- YRu3AlSn in P6_3/mmc, #194: DFT-PBEsol density of states within about 0.4 eV of the Fermi energy 1.137 states/eV per atom, energy relative to the P-6m2 ordering 21.57 meV per atom
- Ta2Sn2S7Se in P3m1, at 1 GPa: rVV10 density of states within about 0.4 eV of the Fermi energy 0.342 states/eV per atom
- Zn5Ir6Al in Immm, +1% uniaxial strain along [100]: DFT-r2SCAN density of states within about 0.4 eV of the Fermi energy 0.659 states/eV per atom, energy relative to the unstrained structure 1.171 meV per atom, tension-positive uniaxial stress 2.813 GPa
- Pd9Ni2Se in P4/mmm, #123, constrained to the Pd9Ni2Te lattice: DFT-r2SCAN density of states within about 0.4 eV of the Fermi energy 1.203 states/eV per atom, spin polarization P close to the Fermi level -43.55 %, largest on-site spin moment 1.004 μ_B